Simulation summary

Crystal & Case & Theory & Remark & Mean O 1s core-level binding-energy shift over 32 sites (relative to the O mean in the defect-free film) [eV] & O 1s core-level binding energy shift relative to the O average in the defect-free film (minimum over 32 sites) [eV] & XPS binding-energy shift of O 1s from the oxygen average in the defect-free film (highest value among 32 sites) [eV] & Average O 1s binding energy of the 5 sites bonded to 1 Ga and 2 Zn minus the average for O in the defect-free film [eV] & O 1s core-level shift (CLS) averaged over the 4 sites with 2 In as bonded neighbours and referenced to the mean O binding energy in the defect-free film [eV] & Average O 1s binding energy of the 5 sites bonded to 2 In and 1 Zn minus the average for O in the defect-free film [eV] \\
\hline
low-density amorphous InGaZnO$_4$ (5.53 g/cm³) & hydroxyl's O at interstitial H (charge +1) & r2SCAN ΔSCF & a learned potential made the glass; without the cell's charged background, about 0.2 eV higher per unit of positive charge; some sites aren't minima in HSE06; some sites include a lasting rearrangement of the glass & 1.58 & 0.62 & 2.58 & 2.15 & 1.26 & 1.38 \\